Computed values

## β-Ga2O3, Hf_Ga-O_i complex, charge 0, spin 1/2, on the Ga site with 6 O at a mean 2.00 Å, about C1 symmetry, nucleus: Ga with 5 O at 1.86 to 2.00 Å, 2.0 Å from the atom with the most spin
r2SCAN on HSE06 geometries results
remark: this charge is never the stable one; the isotropic part lacks core polarization; in a test radical the isotropic part was over 25% off the all-electron value
A_iso(⁶⁹Ga): -85.0 MHz
anisotropic part (A∥ − a_iso)/2 of the ⁶⁹Ga hyperfine interaction: -1.99 MHz